Simulation summary

[PBEsol] Cs2Li4Br5Cl (I-42m), pressure: 0.5 GPa: mean atomic volume = 27.5 Å3/atom
[PBEsol] BeCd6SeTe6 (R3m): mean atomic volume = 31.7 Å3/atom
[r2SCAN] NaN3 (R-3m), started as R3m: mean atomic volume = 14.2 Å3/atom
[MACE-MPA-0 (machine-learned potential)] Ti2CO (P4/mmm): mean atomic volume = 9.9 Å3/atom